DFT results

When TlFeS2(100) surface (C2/m) (slab thickness = 15.1 Å) is calculated with r²SCAN (remark: not the ground state; doubtful), the electronic density of states near the Fermi level (within about 0.2 eV) is 0.723 states/eV per atom.
When TiVO4(010) surface (P2_1/m) (slab thickness = 9.2 Å) is calculated with GGA-PBEsol, the magnetization M is 0.17 μ_B/atom.
We ran r2SCAN+SOC on a neutral Sn vacancy defect (Vac_Sn) (site 3 of 3) in Sn3Si4Ge7 (Imm2) (28 atoms per supercell, pure elements as reference) (remark: doubtful: it includes the strain energy of another functional's geometry) and found that its E_f is 2.78 eV.
When a neutral Ta-on-Ti antisite in TiTaIr2Co4 (Pmm2) (32-atom cell) is calculated with GGA-PBEsol, the electronic density of states near the Fermi level (within about 0.4 eV) is 0.976 states/eV per atom.
We ran HSE on Sr3Ca4Zn(110) surface (P4/mmm) (slab thickness = 5.5 Å) (remark: doubtful: it includes the strain energy of another functional's geometry) and found that its γ_surf is 0.40 J m-2.
We ran r2SCAN-L on TiIr(010) surface (Cmcm) (slab thickness = 12.2 Å) and found that its E_vac − E_F is 4.31 eV.
We ran r²SCAN on a neutral Nb vacancy defect (Vac_Nb) (site 2 of 5) in TiNb12Al3 (Pmmm) (32-atom host supercell) and found that its electronic density of states near the Fermi level (within about 0.4 eV) is 0.979 states/eV per atom.
When In4Al4As5Sb3 (Cm) is calculated with vdW-DF-C09, the calculated E_gap (HOMO-LUMO) is 0.087 eV.
We ran GGA-PBEsol on BaMg3(110) surface (Fm-3m) (slab thickness = 5.5 Å) and found that its γ_surf is 0.51 J m-2.
We ran rVV10 on an Ir substitutional on Se (Ir_Se) (site 2 of 2) in beta-SeO2 (substituted fraction x = 1/8) and found that its total spin moment per cell is 1 μ_B and its max. atomic spin moment m_s is 0.353 μ_B.
When a Sb substitutional on Si (Sb_Si) in Nb2MnSi2 (P4/mbm) (substituted fraction x = 1/12) is calculated with r2SCAN+rVV10 (remark: not the ground state; doubtful: it includes the strain energy of another functional's geometry), the substitution energy E_sub is 2.43 eV.
When V-phase Sc2AlSi2(100) surface (slab thickness = 9.8 Å) is calculated with GGA-PBEsol, the E_vac − E_F is 3.56 eV.
When ScNi2Al2(100) surface (P4/nmm) (slab thickness = 5.7 Å) is calculated with GGA-PBEsol, the E_vac − E_F is 4.24 eV.
When a Pd substitutional on In (Pd_In) in delafossite CuInO2 (R-3m) (substituted fraction x = 1/7) is calculated with r2SCAN0 (remark: doubtful: the run may have ended in a false, metastable or unconverged electronic or spin state), the calculated widest band gap in the vicinity of the Fermi level is 1.636 eV, the calculated E_gap (HOMO-LUMO) is 0.000 eV and the max. atomic spin moment m_s is 1.024 μ_B.
When K2CuVSe4(100) surface (Fddd) (slab thickness = 6.9 Å) is calculated with HSE (remark: doubtful: the run may have ended in a false, metastable or unconverged electronic or spin state), the ionization potential (IP) is 4.44 eV.
We ran DFT-LDA on a N substitutional on B (N_B) in AlB2-type ScB2 (substituted fraction x = 1/16) and found that its substitution energy E_sub is -0.24 eV.
When AgCr4AlS8 (F-43m) is calculated with DFT-LDA (remark: not the ground state; doubtful: the moment doesn't fit the electron count, so bands are partly filled on this k-mesh), the max. atomic spin moment m_s is 2.713 μ_B.
When TiNiCu2(101) surface (P4/nmm) (slab thickness = 8.8 Å) is calculated with GGA-PBEsol, the E_vac − E_F is 4.66 eV.
We ran GGA-PBEsol on neutral Al on the Ru site (Al_Ru) (next to 4 Al, 1 Nb and 3 Ti) in Ti2NbRu6Al3 (P-3m1) (36-atom host supercell) and found that its electronic density of states near the Fermi level (within about 0.4 eV) is 0.480 states/eV per atom.
When FrCuO(100) surface (Cmcm) (slab thickness = 9.1 Å) is calculated with HISS+SOC, the calculated lowest direct bandgap is 1.909 eV.
We ran GGA-PBEsol on a neutral Fe vacancy defect (Vac_Fe) (next to 8 Fe) in Fe7Al2 (P-3m1) (36-atom host supercell) and found that its electronic density of states near the Fermi level (within about 0.4 eV) is 0.833 states/eV per atom, its spin polarization around the Fermi energy is -13.97 %, its total spin moment per cell is 56.06 μ_B and its max. atomic spin moment m_s is 2.409 μ_B.
We ran GGA-PBEsol on a (101)-cut slab of VPd3Cu2 (~13 Å slab cut parallel to the {301} planes of the tetragonal parent structure) and found that its E_vac − E_F is 4.64 eV.
When neutral Ru on the Zn site (Ru_Zn) in RuPdZnGa (F-43m) (32 atoms per supercell, pure elements as reference) is calculated with PET-OMat-S (machine-learned potential), the E_f is 1.76 eV.
When Sr2FeNbO6(010) surface (P2_1/c) (slab thickness = 11.1 Å) is calculated with HISS (remark: not the ground state; doubtful: it includes the strain energy of another functional's geometry), the γ_surf is 1.28 J m-2.
We ran GAM on Zr3CoSi2(100) surface (Pnma) (slab thickness = 10.5 Å) and found that its electronic density of states near the Fermi level (within about 0.2 eV) is 0.713 states/eV per atom.
When Ca4PdIn(001) surface (C2/c) (slab thickness = 8.4 Å) is calculated with GGA-PBEsol, the γ_surf is 0.73 J m-2.
We ran HSE on the (101) surface of Nb4CoAs (P4/mcc) (5.9 Å film) and found that its calculated band gap is 0.00 eV.
When the (11-20) surface of Hf2CSi (P63/mmc) (8.1 Å film) is calculated with HISS, the E_vac − E_F is 3.37 eV.
When the (11-20) surface of NaSe (P63/mmc) (11.6 Å film) is calculated with HSE, the mean NN distance is 2.671 Å, the slab thickness between the outermost nuclei is 9.303 Å and the min. internuclear distance is 2.424 Å.
We ran r²SCAN on a neutral Cu vacancy (site 1 of 3) in η2-AlCu (C2/m) (30-atom cell) and found that its electronic density of states near the Fermi level (within about 0.4 eV) is 0.198 states/eV per atom.
When an Al substitutional on Hg (Al_Hg) in MnHgTe2 (R-3m) (substituted fraction x = 1/7) is calculated with HSE, the total spin moment per cell is 24.97 μ_B and the max. atomic spin moment m_s is 4.109 μ_B.
When Cu4Zn3Al2(10-10) surface (P-3m1) (slab thickness = 14.3 Å) is calculated with GGA-PBEsol (remark: doubtful: the cells may differ in a second way, such as a distortion that only some of them made, so their differences needn't come from the stated change), the E_vac − E_F is 4.39 eV.